formula, symmetry, functional, formation energy [eV per atom]
chromium ditelluride, C2/m, rev-vdW-DF2, -0.15
Rh3IrAl4, P4/mmm, MS2, -1.09